DFT results

According to PBEsol, Co₂PdSi₆ (P3̄m1, no. 164) has an E_form of -0.5 eV atom⁻¹.

According to PBE, Ta₃GeSn₂ (P3m1, no. 156) has an E_form of 0.4 eV atom⁻¹.

According to PBEsol, In3PAsSb (P3m1) has an E_form of -0.1 eV atom⁻¹.

According to PBE, stannite-type Ag₂ZnSnS₄ (remark: doubtful: it includes the strain energy of another functional's geometry) has an E_form of -0.4 eV atom⁻¹.

At the PBE level, TeMoO₆ (Cmmm, no. 65) shows an E_form of -1.3 eV atom⁻¹.

At the PBE level, Hf8Al4CN3 (P-3m1) (remark: doubtful: it includes the strain energy of another functional's geometry) shows an E_form of -1.0 eV atom⁻¹.

At the PBEsol level, CdIn₂HfO₆ (P6̄m2, no. 187) (remark: doubtful: it includes the strain energy of another functional's geometry) shows an E_form of -1.9 eV atom⁻¹.

According to LDA, BiSb₃Se₂Te₄ (R3m, no. 160) has an E_form of -0.2 eV atom⁻¹.

According to PBE, Ti₄TaCN₄ (Imm2, no. 44) has an E_form of -1.4 eV atom⁻¹.

At the PBE level, KInSn (F4̄3m, no. 216) shows an E_form of -0.1 eV atom⁻¹.

At the PBE level, TaSiC₂ (P3m1, no. 156) (remark: doubtful: it includes the strain energy of another functional's geometry) shows an E_form of 0.0 eV atom⁻¹.

At the PBE level, Au₂CuSn₃ (P6₃/mmc, no. 194) (remark: doubtful: it includes the strain energy of another functional's geometry) shows an E_form of -0.1 eV atom⁻¹.

According to PBE+D3(BJ), Zr₂S₂TeSe (P3m1, no. 156) has an E_form of -1.4 eV atom⁻¹.

According to PBEsol, Co₅PtNi₄ (P3m1, no. 156) has an E_form of 0.0 eV atom⁻¹.

At the PBE level, Cu₆InBi (Pmm2, no. 25) shows an E_form of 0.1 eV atom⁻¹.

At the PBE level, PbSrSn₂O₆ (Fm3̄m, no. 225) shows an E_form of -1.8 eV atom⁻¹.

According to vdW-DF-cx, BaCdAsF (P4/nmm, no. 129) has an E_form of -2.0 eV atom⁻¹.

According to PBE, InLiO (P-42m) (remark: doubtful: it includes the strain energy of another functional's geometry) has an E_form of -0.9 eV atom⁻¹.

At the PBE level, La₂ScAlO₆ (P6̄m2, no. 187) shows an E_form of -3.2 eV atom⁻¹.

At the r²SCAN level, GaB₅P₃As₃ (P3m1, no. 156) shows an E_form of -0.2 eV atom⁻¹.

At the r²SCAN level, Y₂Au₂MgSn (P3m1, no. 156) (remark: doubtful: it includes the strain energy of another functional's geometry) shows an E_form of -0.8 eV atom⁻¹.

At the PET-OMat-S (machine-learned potential) level, Ti3Zn5 (P4/mmm) shows an E_form of -0.2 eV atom⁻¹.

According to LDA, Sn4Ge4Se7Te (Pm) (remark: doubtful: it includes the strain energy of another functional's geometry) has an E_form of -0.2 eV atom⁻¹.

According to LDA, Mo₃NbS₈ (Pmm2, no. 25) (remark: doubtful: it includes the strain energy of another functional's geometry) has an E_form of -1.1 eV atom⁻¹.